Calculated properties

When the (112) surface of LiScF4 (I41/a) (ending in F over F and F, from the bulk band edges) is calculated with hybrid DFT (HSE06), the ionization potential is 10.72 eV.
When F on O's site next to La on Hf's site in HfSiO4 (I41/amd) is calculated with hybrid DFT (HSE06), the transition level above valence band (+1/0) is 0.26 eV and the transition level below conduction band (+1/0) is 6.98 eV.